Computed values

Formula & Symmetry & Method & Result \\
\hline
tetragonal MgZr$_{2}$Pt$_{9}$ & No. 123 & r²SCAN & unscreened plasma energy of free electrons 3.75 eV; least unscreened plasma energy over polarisations 3.58 eV; lowest plasmon 23.90 eV; sunlight absorbed by an opaque piece 43 %; daylight through a 10 nm film 11 %; width of hyperbolic range 0.00 eV \\
monoclinic PdZr$_{2}$Se$_{6}$ & No. 12 & r2SCAN+rVV10 & states at the Fermi level per eV per atom of its element (Pd 4d) 0.31; states at the Fermi level per eV per atom of its element (Zr 4d) 0.23; states at the Fermi level per eV per atom of its element (Se 4p) 0.41 \\